DFT results

| compound | system | functional | result |
|---|---|---|---|
| Cu(dmap)2 adsorbed on Al/Cu-terminated η2-CuAl(001) (axes b < c < a) | dmap: 1-dimethylamino-2-propoxide | rev-vdW-DF2 | shortest bond from adsorbate Cu to surface Al 2.44 Å; shortest bond from adsorbate Cu to surface Cu 2.48 Å; shortest bond from adsorbate O to surface Al 1.78 Å; shortest bond from adsorbate N to surface Al 2.22 Å; longest C-C bond length within the adsorbate 1.54 Å; longest Cu-O bond length within the adsorbate 2.21 Å |
| Cu(CH3) adsorbed on θ-CuAl2(101) (Al/Cu-terminated) | - | rev-vdW-DF2 | shortest bond from adsorbate Cu to surface Al 2.40 Å; shortest bond from adsorbate Cu to surface Cu 2.53 Å; shortest bond from adsorbate C to surface Al 2.07 Å; Cu-C bond length within the adsorbate 2.29 Å; longest C-H bond length within the adsorbate 1.12 Å |